Simulation summary

## gaseous AsBr3
PBE0-D3(BJ) results
As-Br bond length (central atom to ligand): 2.331 Å
q(As) of the central atom, IAO: 0.61 e
atoms-in-molecules (AIM) charge of the central As atom: 1.06 e